Computed values

crystal, system, method, remark, "common logarithm of the reaction probability per surface collision from the gas phase at 300 °C, layer blocking not included"
HCOOH(a) → HCO(a) + OH(a) on iodine-precovered molybdenum (321) at 5.4 I nm⁻², slab cell with a surface area of 1.11 nm², harmonic transition-state theory on RPBE//rev-vdW-DF2, "the layer rearranges into a higher form than its reference, and a lower one may exist; any barrier to entering the layer is left out", -15.8
reaction Ru(Me-amd)2(CO)2* → Ru(Me-amd)2(CO)* + CO* on Ru(10-15) precovered with 1.8 Me-amd per nm², "1.69 nm² cell, Me-amd: N,N'-dimethylacetamidinate", harmonic transition-state theory on optB88-vdW//rev-vdW-DF2, "the same calculation in rev-vdW-DF2 missed its lab check on clean surfaces' barriers; any barrier to entering the layer is left out; may be too fast, as any rise to the separated fragments isn't counted", 0.0
reaction Ir(cod)(Cp)* → Ir(cod)* + (Cp)* on Ir(111) precovered with 5.6 NH per nm², "1.61 nm² cell, cod: 1,5-cyclooctadiene", harmonic transition-state theory on RPBE//rev-vdW-DF2, "the layer has a lower arrangement that the search missed; the search may have missed a lower arrangement of the layer; the saddle is mainly another motion than the bond's breaking; may be too fast, as any rise to the separated fragments isn't counted", -29.4
the reaction N2H4* → 2 NH2* on Rh(111) precovered with 1.3 (Cp) per nm², 1.57 nm² cell, harmonic transition-state theory on rev-vdW-DF2, this method missed its lab check on clean surfaces' barriers; any barrier to entering the layer is left out, 0.0